Simulation summary

formula; system; theory; remark; result
amorphous InGaZnO4 with a low mass density of 5.53 g cm⁻³; "Ga atom (bonded to 4 O; 3.36 Å from the defect) at interstitial H (charge -1; as H on metal; nearest metals Ga at 1.5 Å, Ga at 2.5 Å, Ga at 2.6 Å, Zn at 3.2 Å and Ga at 3.4 Å)"; LAK on r2SCAN geometries; "such values missed their lab check; a learned potential made the glass; usually not the lowest form at this charge; includes a lasting rearrangement of the glass"; quadrupole coupling C_Q of ⁷¹Ga -21.7 MHz
amorphous-phase Ga2O3; "Ga atom (bonded to 4 O; to 5 O without the defect; 2.23 Å from the defect) at an O vacancy (charge 0; the missing O was bonded to 3 Ga; nearest metals Ga at 1.5 Å, Ga at 1.7 Å, Ga at 2.2 Å, Ga at 3.3 Å and Ga at 3.5 Å)"; r2SCAN; "such values missed their lab check; a learned potential made the glass"; "quadrupole coupling C_Q of ⁷¹Ga -21.7 MHz; field-gradient asymmetry η 0.77"